Calculated properties

* CaNiGe (P4/nmm), In_Ge, 1 in 8: DFT-LDA N(E) within ~0.4 eV of E_F 0.697 states/eV per atom
* Ni₃Sn₄ (R-3m), neutral Ni_Sn (6-fold site), 28-atom cell: HSE06 hybrid DFT N(E) within ~0.4 eV of E_F 0.369 states/eV per atom
* CaAuAl (P4/nmm), Pb_Al, 1 in 8: v2-sregTM N(E) within ~0.4 eV of E_F 0.442 states/eV per atom
* Zr₂Rh₂Au (P4/mbm), Mo_Zr, 1 in 12: GGA-PBEsol N(E) within ~0.4 eV of E_F 0.707 states/eV per atom
* Y6PSe3S2 (C2/m), neutral N interstitial, 36-atom cell: HSE06 hybrid DFT N(E) within ~0.4 eV of E_F 0.271 states/eV per atom
* V₃P (Pm-3n), neutral v_P, 32-atom cell: r²SCAN-L (remark: doubtful: the average over energy may be far from the value at the Fermi level itself, and can even change the other way) N(E) within ~0.4 eV of E_F 0.980 states/eV per atom
* Ti8GaC4 (I4/m), neutral O interstitial, 26-atom cell: HLE17 N(E) within ~0.4 eV of E_F 0.662 states/eV per atom
* Zn2CuAg (Imma): optB88-vdW N(E) within ~0.4 eV of E_F 0.263 states/eV per atom
* W5AlN6 (P3m1), neutral Al vacancy, 48-atom cell: r2SCAN meta-GGA N(E) within ~0.4 eV of E_F 0.517 states/eV per atom
* HfPd₅Al (P4/mmm): mBEEF (remark: doubtful) N(E) within ~0.4 eV of E_F 0.208 states/eV per atom
* Ti₅Te₄ (I4/m), Cu_Ti (12-fold site), 1 in 15: SOGGA N(E) within ~0.4 eV of E_F 0.855 states/eV per atom
* Y₈GeSe₃S₃ (R-3m): r²SCAN+D3(BJ)-ATM+SOC N(E) within ~0.4 eV of E_F 0.405 states/eV per atom
* SrIrBN (P4/nmm), C substituting for N, 1 in 8: r2SCAN meta-GGA N(E) within ~0.4 eV of E_F 0.452 states/eV per atom
* VMn₂Zn (P4/mmm): WC (remark: doubtful) N(E) within ~0.4 eV of E_F 0.629 states/eV per atom, near-E_F spin polarization -21.19 %, maximum spin magnetic moment on a single atom 2.632 Bohr magnetons
* V₂Mo₂Al₃ (R-3m), neutral v_Mo, 28-atom cell: rSCAN N(E) within ~0.4 eV of E_F 0.586 states/eV per atom
* epsilon-titanium(II) oxide, Ag_Ti (3-fold site), 1 in 18: HSE03 N(E) within ~0.4 eV of E_F 0.204 states/eV per atom
* MgScZn₃ (P2₁/m): MS-B86bl N(E) within ~0.4 eV of E_F 0.487 states/eV per atom
* Zr₄InC₂S (P-6m2): HSE06 hybrid DFT N(E) within ~0.4 eV of E_F 0.203 states/eV per atom
* Sc₅Pd₄Si₆ (Immm), Ag_Pd, 25% Ag: rev-vdW-DF2 (remark: doubtful: the average over energy may be far from the value at the Fermi level itself, and can even change the other way) N(E) within ~0.4 eV of E_F 0.364 states/eV per atom
* NbRh₄Al₅ (P4/mmm): optPBE-vdW N(E) within ~0.4 eV of E_F 0.359 states/eV per atom
* ScCo₂ZnGe₂ (P-3m1), Ni_Co, 1 in 12: r²SCAN+rVV10 N(E) within ~0.4 eV of E_F 0.607 states/eV per atom
* monoclinic Nb₆C₅: HSE12s N(E) within ~0.4 eV of E_F 0.291 states/eV per atom
* 2H-niobium(IV) telluride (P6₃/mmc), neutral Teᵢ, 24-atom cell: r²SCAN+D3(BJ) N(E) within ~0.4 eV of E_F 0.426 states/eV per atom
* Co₄SnSb₁₂ (Im-3): GGA-PBEsol N(E) within ~0.4 eV of E_F 0.356 states/eV per atom